Calculated properties

Task: estimate the r2SCAN+rVV10 result for a ferroelectric o-phase (Pca21) Hf₀.₅Zr₀.₅O₂ (001) layer between two grounded N-terminated TiN (111) contacts (8 cation planes thick, ordered alloy, rock-salt TiN strained to fit the film, abrupt single-domain model, polarization counted from cubic fluorite, with 1 O added for each outermost cation at its top interface, polarized away from the top interface, at the interface that the polarization points away from) (remark: not checked against measurements; an electrode reconstructed).
Answer: 2D density of Zr(film)···Ti(electrode) close contacts 8.8 per nm², minimum distance between Zr in the film and Ti in the electrode 3.14 angstrom, average Zr–Ti contact length (Zr in the film, Ti in the electrode) 3.49 angstrom, 2D density of Hf(film)···Ti(electrode) close contacts 10.1 per nm², minimum distance between Hf in the film and Ti in the electrode 3.28 angstrom and average Hf–Ti contact length (Hf in the film, Ti in the electrode) 3.62 angstrom

Task: estimate the r2SCAN+rVV10 result for a shorted capacitor of polar (Pca21) Hf0.5Zr0.5O2 (001) on Ti-ended TiN(111) and under Ir(111) (8 cation planes thick, ordered alloy, rock-salt TiN and fcc Ir strained to fit the film, abrupt single-domain model, polarization counted from cubic fluorite, polarized away from the top interface, at the interface that the polarization points toward) (remark: not checked against measurements; the top electrode is strained by up to 6.9%; the film became distorted at an interface; the film reconstructed here).
Answer: 2D density of Zr(film)···Ti(electrode) close contacts 13.9 per nm², minimum distance between Zr in the film and Ti in the electrode 2.91 angstrom and average Zr–Ti contact length (Zr in the film, Ti in the electrode) 3.39 angstrom